Computed values

bare Ir(111) surface, band of the skeletal bend at C bonded to three C (mixed with the skeletal bend at CH bonded to two C and Ir; skeletal bend at CH bonded to two C and Pt; one mode per cell) at the reacting site after the step Pt(MeCp)Me3 → Pt(MeCp)Me2* + Me*, 1.0 nm² supercell | rev-vdW-DF2 (remark: not checked against measurements; other bonds also changed, which the equation doesn't show; the product may have lower forms) | out-of-plane IR intensity per cell 0.4 km/mol
gaseous GeH(OH)3, name: trihydroxygermane | binary-encounter-Bethe (BEB) theory on G0W0 levels//ωB97X-D3(BJ) (remark: not checked against measurements) | σ_ion (total, electron impact, 12 eV) 0.00632 Å² | σ_ion (total, electron impact, 15 eV) 0.703 Å² | σ_ion (total, electron impact, 20 eV) 2.53 Å² | σ_ion (total, electron impact, 30 eV) 5.46 Å² | σ_ion (total, electron impact, 50 eV) 8.23 Å² | σ_ion (total, electron impact, 70 eV) 9.09 Å²
monoclinic Bi1 Sb1 Te3 (space group P2/m, no. 10), Y substitutional on Sb, alloy with an ordered atomic arrangement | DD-RSH-CAM (remark: this method missed its lab check) | only stable charge state 0.00 e
surface reaction CH3C(CH)N* → CH2C(CH)N* + H* over θ-CuAl2(101) (Al/Cu termination) | optB88-vdW//rev-vdW-DF2 (remark: the same calculation in rev-vdW-DF2 missed its lab check; the surface itself rearranges) | Ea from the adsorbed reactant 1.32 eV
CH3 adsorbed on Si-terminated tetragonal MoSi2(112) precovered with 1.8 C6H6 per nm², 1.65 nm² surface supercell | optB88-vdW//rev-vdW-DF2 (remark: the same calculation in rev-vdW-DF2 missed its lab check on clean surfaces; an adsorbed state may be short-lived) | adsorption energy E_ads (negative = bound) -2.58 eV
Ga2O3 in the amorphous phase, Ga atom (neighbours O at 1.91, 1.91, 1.95, 1.96, 1.98 and 2.29 Å; nearest metal Ga at 2.88 Å; 2.48 Å from the defect) at interstitial H (charge +1; as a hydroxyl; nearest metals Ga at 2.4 Å, Ga at 2.5 Å, Ga at 2.5 Å, Ga at 2.6 Å and Ga at 3.0 Å) | r2SCAN meta-GGA (remark: not checked against measurements; a learned potential made the glass; without the cell's charged background, about 0.2 eV higher per unit of positive charge; with the core hole its sign may differ) | initial-state Ga 1s core-level binding energy shift relative to the Ga average in the defect-free film -0.25 eV | initial-state ΔBE(Ga 1s) vs. the same atom without the defect 0.29 eV
hydroxylated wurtzite ZnO(0001), with 5.6 bridging OH per nm², reaction O-InCl2* + H2O → O-InCl(OH)* + HCl (co-reactant's ligand exchange; following O-H* + InCl3 → O-InCl2* + HCl; the grafted In is bonded to one O and one OH of the surface), 1.08 nm² cell | r2SCAN+rVV10 (remark: the polar slab has an unscreened field) | ΔE_ZPE of adsorption, prior to reaction 0.15 eV | zero-point energy correction to the reaction energy from the separated reactants to the separated products -0.05 eV
Zn4SeS3 (space group P-43m), interstitial Mn, an ordered alloy, with the pure elements as reservoirs | rev-vdW-DF2 with HSE06 band edges (remark: a lower state may be missing; not checked against measurements) | defect formation energy at mid-gap 2.00 eV | lowest-formation-energy charge state at midgap 2 e
amorphous multicomponent oxide with In, Ga and Zn cations in a mole ratio of 3:2:1, O atom (bonded to 1 In and 2 Ga at 1.81 to 2.10 Å), sample 3, generated by quenching, no defect introduced | HSE06 on r2SCAN geometries (remark: such values missed their lab check; a learned potential made the glass) | electric quadrupole coupling constant C_Q of the O-17 nucleus 5.68 MHz
β-Si3N4(0001) surface with 6.0 NH2/nm² and 6.0 NH/nm², reaction N-H* + Sb(NMe2)3 → N-Sb(NMe2)2* + HNMe2 (first ligand exchange), surface cell area 1.50 nm² | transition-state theory on ωB97M-V//r2SCAN+rVV10 with a CCSD(T) cluster correction (remark: r2SCAN+rVV10 missed its lab check on barriers) | lg(k/s⁻¹), adsorbed state → TS, at 100 °C -0.6 | lg(k/s⁻¹), adsorbed state → TS, at 200 °C 2.1 | lg(k/s⁻¹), adsorbed state → TS, at 300 °C 3.9 | lg(k/s⁻¹), adsorbed state → TS, at 400 °C 5.1
interstitial H near the Si(001)/HfSiO4 interface, 0.2 Å into the amorphous HfSiO4 from interface 2, the lower (001) face of Si against HfSiO4, bonded to 2 Si at charge +1, bonded to 1 Si at charge -1 | HSE06 hybrid DFT (remark: one site in one model; this method missed its lab check) | E(0/-1) − EV, with EV of amorphous HfSiO4 4.04 eV | depth of the (0/-1) defect level below the conduction band edge of amorphous HfSiO4 1.86 eV
SiH(SiH3)2-H + HO2⁻ reaction (aqueous Si-H oxidation, cluster model of Si), multistep oxidation pathway, [etchant] = 1 M, without additional explicit water | DLPNO-CCSD(T)/CBS//B3LYP-D4 plus ωB97M-V/SMD solvation (remark: this method missed its lab check; with so few waters the separated reactants lie too high, so the etchant seems too reactive) | Gibbs free energy of the reactant complex relative to the separated reactants at 25 °C 24.8 kJ/mol | Gibbs free energy of the intermediate (adduct) relative to the separated reactants at 25 °C -3.7 kJ/mol | TS2 free energy at 25 °C referenced to infinitely separated reactants (H-O bond making, Si-H and O-O bond breaking) 38.8 kJ/mol | relative Gibbs energy of the post-reaction complex (25 °C, separated reactants as zero) -436.7 kJ/mol